Simulation summary

r2SCAN+U predicts that orthorhombic KNpTaO₆ [Imma] has an abs(CQ) for Ta of 1517 MHz and a highest-frequency Ta NQR line of 325 MHz.